{"formula": "LuRu2GeSi", "sg": "Fmm2", "xc": "DFT-PBEsol", "density of states within about 0.4 eV of the Fermi energy [states/eV per atom]": 0.503, "maximum zone-centre phonon frequency ω_max of the modelled cell [cm^-1]": 406.1}
{"formula": "Al3GaO6", "sg": "Pc", "case": "+2% uniaxial strain along [010], other dimensions held", "xc": "HSE06+BSE", "589 nm refractive index with excitonic contributions included": 1.930}
{"formula": "Li2AgZn", "sg": "P4/mmm", "case": "at 6 GPa", "xc": "DFT-HSE06", "density of states within about 0.2 eV of the Fermi energy [states/eV per atom]": 0.268}
{"formula": "Pb3ZnSTe3", "sg": "Amm2", "xc": "optB86b-vdW", "remark": "doubtful: it includes the strain energy of another functional's geometry", "E_f [eV atom⁻¹]": -0.39}